Computed values

When a substitutional Na impurity at the In site in thortveitite-type indium pyrosilicate (1 in 6) is calculated with r²SCAN, the a is 6.651 Å, the length of lattice vector b is 8.761 Å, the lattice parameter c is 4.738 Å, the average bond length at the dopant site (6 nearest neighbors) is 2.404 Å and the volumetric strain based on volume per atom is 1.863 %.

When Ca2ZrSnS6 (P21/c) is calculated with PBEsol, the a is 6.507 Å, the length of lattice vector b is 6.996 Å, the lattice parameter c is 11.47 Å, the ρ is 3.701 g/cc, the average nearest-neighbor distance is 2.586 Å and the ∠(a, c) of the conventional cell is 124.0 deg.

We ran r²SCAN on Ti2GaN (P63/mmc) and found that its a is 2.997 Å and its lattice parameter c is 13.26 Å. In the lab, Ti2GaN (P63/mmc) shows a = 3.003 Å (hexagonal).

When In2GaPBi2 (F222) is calculated with r²SCAN, the a is 6.312 Å, the length of lattice vector b is 6.314 Å, the lattice parameter c is 19.13 Å, the ρ is 6.519 g/cc, the average nearest-neighbor distance is 2.682 Å and the average nearest-neighbor distance around Ga (CN = 4) is 2.735 Å.